Computed values

compound	case	functional	remark	segregation energy from the film's middle (negative if favorable) [eV per Be]
unsupported 6-cation-layer HfO<sub>2</sub> (001) slab cleaved from the monoclinic P21/c phase	2×1 surface cell, unpassivated surfaces, 1 Be_Hf and 1 V_O per 53 Å² supercell, dopants in the first (outermost) cation layer	one-shot HSE06 on r2SCAN+rVV10 orbitals and geometries	the same calculation in r2SCAN+rVV10 missed its lab check; the doped film is only metastable with the dopants in the middle	-2.055
substrate-free ZrO<sub>2</sub> film with a thickness of 6 cation layers, cut parallel to the (100) plane of the polar Pca21 crystal	Be-doped in the second cation plane, 1 Zr replaced and 1 O removed per 1×2 cell of 51 Å², no adsorbates, polar axis c	LDA on r2SCAN+rVV10 geometries	the same calculation in r2SCAN+rVV10 missed its lab check; the doped film is only metastable with the dopants in the middle; includes a rearrangement of a face with the dopants in the middle	-0.917